Q: What does MACE-MPA-0 (machine-learned potential) give for tetragonal TiPt3 in I4/mmm, No. 139 (remark: without LO-TO splitting)?
A: The highest-frequency Γ mode without LO–TO splitting is 182 cm⁻¹.